Calculated properties

monoclinic NbS6Sn2 in C2/m, No. 12, isolated sheet, 2L / r2SCAN+rVV10 / cleavage energy Ecl: 0.30 J/m2
monoclinic NbRh in P21/m, No. 11 / DFT (LDA) (remark: doubtful: it includes the strain energy of another functional's geometry) / ΔHf: -0.37 eV per atom
monoclinic Ge7S3Se4 in Cm, No. 8, neutral Se-on-S antisite defect (site 1 of 3), 42-site supercell / HISS / calculated largest energy gap near the Fermi level: 0.542 eV / calculated energy gap between occupied and unoccupied states: 0.542 eV
tetragonal Mg2Pd3Sc in P4/mmm, No. 123 / WC / near-Fermi-level density of states (DOS, window half-width ≈ 0.4 eV): 0.451 states/eV per atom